At the r2SCAN level, monoclinic Cu<sub>11</sub>NiY (C2/m) shows a field gradient Vzz (Y) of -1.40 ×10²¹ V/m², a field gradient's asymmetry (Y) of 0.97, a field gradient Vzz (Ni) of 2.80 ×10²¹ V/m², a field gradient's asymmetry (Ni) of 0.99, a quadrupole coupling size (Ni) of 11.0 MHz and a highest NQR line (Ni) of 6.32 MHz.
According to HSE06, monoclinic C<sub>4</sub>H<sub>15</sub>NO<sub>12</sub>Si<sub>5</sub> (P2<sub>1</sub>) has a calculated band gap of 7.3 eV.
According to r2SCAN with spin–orbit coupling, monoclinic Ca<sub>3</sub>HfO<sub>9</sub>Si<sub>2</sub> (P2<sub>1</sub>/c) has a valence spin splitting of 0.00 meV, a valence spin splitting coefficient α of 0.00 eV Å, a conduction spin splitting of 0.00 meV and a conduction spin splitting coefficient α of 0.00 eV Å.
At the r2SCAN level, Sc4AgAl3 (I4/mmm) shows a states at the Fermi level per eV per atom of its element (Sc 3d) of 0.90, a states at the Fermi level per eV per atom of its element (Ag 4d) of 0.13 and a states at the Fermi level per eV per atom of its element (Al 3p) of 0.20.
At the r2SCAN with spin–orbit coupling level, monoclinic C<sub>10</sub>H<sub>8</sub>Br<sub>2</sub>CdCl<sub>2</sub>N<sub>2</sub> (P2<sub>1</sub>/c) shows a valence spin splitting of 0.00 meV, a valence spin splitting coefficient α of 0.00 eV Å, a conduction spin splitting of 0.00 meV and a conduction spin splitting coefficient α of 0.00 eV Å.
According to GW (G0W0 from r2SCAN), MgTiIrAl (F-43m) has a calculated band gap of 1.3 eV.
According to r2SCAN+rVV10, orthorhombic FrH<sub>2</sub>I (Pmmn) has an electron density of states mass of 1.5 m_e, an effective density of conduction states at 300 K of 4.8e+19 per cm³, a distance to the next conduction band of 0.09 eV, a hole mass of 2.1 m_e, a hole density of states mass of 5.6 m_e and an effective density of valence states at 300 K of 3.3e+20 per cm³.
At the r2SCAN+rVV10 level, hexagonal Ba<sub>2</sub>Pd (P6<sub>3</sub>mc) shows a resistivity times mean free path along worst axis of 51.3 ×10⁻¹⁶ Ω m².
At the r2SCAN level, orthorhombic IrMg<sub>2</sub>RhSn<sub>4</sub> (Amm2) shows an interband ε2 (3 eV) of 17 and an interband ε2 (5 eV) of 11.
According to r2SCAN+U, orthorhombic F<sub>4</sub>NaTi (Pbcn) has a nearest neighbours (Ti–F) of 1.89 Å and a nearest neighbours (Na–F) of 2.22 Å.
At the r2SCAN level, orthorhombic CuGa<sub>4</sub>PtY<sub>2</sub> (Amm2) shows a calculated band gap with spin-orbit coupling of 0.00 eV.
At the r2SCAN level, orthorhombic AcCuN<sub>4</sub>Pu<sub>2</sub> (Cmcm) shows a magnetic moment of 1.0 μB/atom.
At the r2SCAN+rVV10 shifted to the HSE06 gap level, triclinic C<sub>11</sub>H<sub>12</sub>N<sub>2</sub>O<sub>3</sub>S (P-1) shows a refractive index at 589 nm (at 42° from a) of 1.76, a refractive index at 589 nm (at 44° from b) of 1.79 and a refractive index at 589 nm (at 38° from c) of 2.00.
At the r2SCAN shifted to the HSE06 gap level, monoclinic O<sub>4</sub>TiZn<sub>2</sub> (C2) shows a refractive index at long wavelengths of 2.10, an electronic permittivity of 4.43, a refractive index at 589 nm of 2.17, a birefringence at long wavelengths of 0.026, a birefringence at 589 nm of 0.030 and a Abbe number of 25. When O4TiZn2 (Fd-3m) is measured, the refractive index is 2.17 (at 589 nm).
According to r2SCAN+rVV10, hexagonal AsBaPd (P-6m2) has a states at the Fermi level per eV per atom of its element (Ba 5d) of 0.24, a states at the Fermi level per eV per atom of its element (Pd 4d) of 0.44, a states at the Fermi level per eV per atom of its element (As 4s) of 0.021 and a states at the Fermi level per eV per atom of its element (As 4p) of 0.69.
At the r2SCAN level, Ni5CuGe3 (P63/mcm) shows a formation energy of -0.2 eV/atom.